Calculated properties

According to HSE06, the point defect Mo_i in wurtzite GaN [P63mc, No. 186] (charge +2, spin 1, about Cs symmetry, nucleus: Ga with 4 N at 1.91 to 1.99 Å, 3.87 Å from the atom with the most spin, mean of 2 alike) (remark: the isotropic part lacks core polarization) has a principal ⁶⁹Ga hyperfine value (smallest in size) of 5.38 MHz, a principal ⁶⁹Ga hyperfine value (middle in size) of 5.74 MHz and a principal ⁶⁹Ga hyperfine value (largest in size) of 7.26 MHz.